Q: What does r2SCAN shifted to the HSE06 gap give for c-Na₃PS₄?
A: The refractive index extrapolated to infinite wavelength is 2.04, the optical dielectric constant is 4.16, the index of refraction n for 589 nm light is 2.10, the Abbe coefficient is 23, the threshold energy for direct absorption of 1 per micrometer is 4.45 eV and the calculated E_onset − E_g is 1.05 eV.

Task: estimate the HSE06 hybrid DFT result for Y₂PoS₂ in P3̄m1, trigonal.
Answer: calculated E_g 2.15 eV

Task: estimate the r2SCAN+rVV10 result for Ga₂InTe₄ in I4̄2m, tetragonal.
Answer: per-atom electron population of the occupied Te(5s) states 1.7, occupied Te 5s band center relative to the Fermi level -12.28 eV, per-atom electron population of the occupied Te(5p) states 4.2 and occupied Te 5p band center relative to the Fermi level -3.84 eV

Task: estimate the r2SCAN+rVV10 result for BiIn₂Te in Cmcm, orthorhombic.
Answer: partial DOS of In 5s states at E_F per eV and In atom 0.15, partial DOS of In 5p states at E_F per eV and In atom 0.14, partial DOS of Bi 6s states at E_F per eV and Bi atom 0.022, partial DOS of Bi 6p states at E_F per eV and Bi atom 0.28, partial DOS of Te 5s states at E_F per eV and Te atom 0.014 and partial DOS of Te 5p states at E_F per eV and Te atom 0.19

Q: What does r2SCAN meta-GGA give for CuPt₃Ba₂Sb₄ in P4̄m2, tetragonal?
A: The CIELAB lightness is 70, the CIELAB a* is 2, the CIE b* is 1 and the chroma C* is 3.

Task: estimate the r2SCAN meta-GGA result for Al₄Fe₈Y in I4/mmm, tetragonal.
Answer: imaginary dielectric function ε_2 (interband only) at 0.5 eV 88, imaginary dielectric function ε_2 (interband only) at 0.75 eV 63, imaginary dielectric function ε_2 (interband only) at 1 eV 52, imaginary dielectric function ε_2 (interband only) at 1.25 eV 42, imaginary dielectric function ε_2 (interband only) at 1.5 eV 32 and imaginary dielectric function ε_2 (interband only) at 2 eV 18

Q: What does r2SCAN meta-GGA give for AgNiSr₂As₂ in P6̄m2, hexagonal?
A: The per-atom electron population of the occupied Ni(3d) states is 9.0, the occupied Ni 3d band center relative to the Fermi level is -1.01 eV, the per-atom electron population of the occupied Ag(4d) states is 9.8, the occupied Ag 4d band center relative to the Fermi level is -5.33 eV, the per-atom electron population of the occupied As(4s) states is 1.7 and the occupied As 4s band center relative to the Fermi level is -10.86 eV.

Task: estimate the r2SCAN+U result for ZrMn₅Y₄O₁₅ in P1, triclinic.
Answer: electron DOS effective mass 4.5 m0, effective density of states for electrons at room temperature 2.4e+20 per cm³, energy separation to the next conduction band of the same spin 0.04 eV, effective hole mass 6.1 m0, density of states effective mass of holes 4.7 m0 and effective valence band density of states (300 K) 2.5e+20 per cm³

Task: estimate the r2SCAN+rVV10 result for FrHS₃ in P2₁, monoclinic.
Answer: electron m* at 9° relative to the a–b plane normal 0.96 m0, m_e* along b 1.4 m0 and effective mass of electrons at an angle of 9° to the crystallographic a axis 1.4 m0

Task: estimate the r2SCAN+rVV10 result for Y5Br8 in C2/m.
Answer: product of resistivity and electron mean free path along the least favourable axis 901 ×10⁻¹⁶ Ω m²

Q: What does r2SCAN+U give for alpha-FeNaO₂ in R3̄m, rhombohedral?
A: The mean atoms-in-molecules (AIM) basin volume for Na is 7.6 Å3, the mean atoms-in-molecules (AIM) basin volume for Fe is 7.7 Å3 and the mean atoms-in-molecules (AIM) basin volume for O is 13.6 Å3.

Q: What does r2SCAN meta-GGA give for GaRhTiMg in F4̄3m, cubic?
A: The effective mass of electrons is 1.70 m0.

Task: estimate the r2SCAN meta-GGA result for Mg2Ir3PtSn4 in P-4m2.
Answer: hyperbolic bandwidth 0.00 eV and ⟨ε_2^inter⟩ (800–2500 nm) 28

Task: estimate the r2SCAN meta-GGA result for RuZrMgSc in P4mm, tetragonal.
Answer: partial DOS of Sc 3d states at E_F per eV and Sc atom 0.39, partial DOS of Zr 4d states at E_F per eV and Zr atom 0.66 and partial DOS of Ru 4d states at E_F per eV and Ru atom 0.27

Q: What does r2SCAN meta-GGA give for Cu₂Ba₃Ge₄ in C2/m, monoclinic?
A: The reflectance at 450 nm is 36 %, the reflectance at 550 nm is 37 %, the reflectance at 633 nm is 41 % and the reflectance at 650 nm is 42 %.

Task: estimate the r2SCAN meta-GGA result for PtSrAs in P6₃/mmc, hexagonal.
Answer: bulk modulus 81 GPa